First-principles data

NiSc4Si8 [Pmm2] by r2SCAN → reflectance (450 nm) 51 %, reflectance (550 nm) 52 %, reflectance (633 nm) 53 %, reflectance (650 nm) 53 %
OsZr2Si2 [P4/mbm] by r2SCAN → reflectance (450 nm) 46 %, reflectance (550 nm) 49 %, reflectance (633 nm) 53 %, reflectance (650 nm) 53 %
CaY5Au6 [Cmmm] by r2SCAN → reflectance (450 nm) 28 %, reflectance (550 nm) 39 %, reflectance (633 nm) 55 %, reflectance (650 nm) 59 %
Sn2AgPt9 [P4/mmm] by r2SCAN → reflectance (450 nm) 57 %, reflectance (550 nm) 66 %, reflectance (633 nm) 67 %, reflectance (650 nm) 67 %
Pt9ScSb2 [P4/mmm] by r2SCAN → reflectance (450 nm) 58 %, reflectance (550 nm) 59 %, reflectance (633 nm) 55 %, reflectance (650 nm) 56 %
Zn10Cu6Ir [P-31m] by r2SCAN → reflectance (450 nm) 59 %, reflectance (550 nm) 67 %, reflectance (633 nm) 69 %, reflectance (650 nm) 70 %
AlNi9Ti2 [P4/mmm] by r2SCAN → reflectance (450 nm) 64 %, reflectance (550 nm) 65 %, reflectance (633 nm) 67 %, reflectance (650 nm) 68 %
SnNbSb [Fmmm] by r2SCAN → reflectance (450 nm) 53 %, reflectance (550 nm) 51 %, reflectance (633 nm) 50 %, reflectance (650 nm) 50 %
Rh4MgSi6 [I-42m] by r2SCAN → reflectance (450 nm) 38 %, reflectance (550 nm) 40 %, reflectance (633 nm) 40 %, reflectance (650 nm) 39 %
Sc6Ru7Ga16 [Fm-3m] by r2SCAN → reflectance (450 nm) 38 %, reflectance (550 nm) 54 %, reflectance (633 nm) 53 %, reflectance (650 nm) 53 %
GaNiMg [Imma] by r2SCAN → reflectance (450 nm) 49 %, reflectance (550 nm) 54 %, reflectance (633 nm) 61 %, reflectance (650 nm) 62 %
Li9Ge4 [Cmcm] by r2SCAN → reflectance (450 nm) 28 %, reflectance (550 nm) 27 %, reflectance (633 nm) 36 %, reflectance (650 nm) 39 %
pentlandite nonacobalt octasulfide by r2SCAN → reflectance (450 nm) 60 %, reflectance (550 nm) 62 %, reflectance (633 nm) 56 %, reflectance (650 nm) 55 %
Zn2Ni6CN [P4/mmm] by r2SCAN → reflectance (450 nm) 34 %, reflectance (550 nm) 47 %, reflectance (633 nm) 46 %, reflectance (650 nm) 46 %
BiPd3 [P63/mmc] by r2SCAN → reflectance (450 nm) 58 %, reflectance (550 nm) 59 %, reflectance (633 nm) 63 %, reflectance (650 nm) 64 %
TaScN2 [P63/mmc] by r2SCAN → reflectance (450 nm) 55 %, reflectance (550 nm) 49 %, reflectance (633 nm) 46 %, reflectance (650 nm) 45 %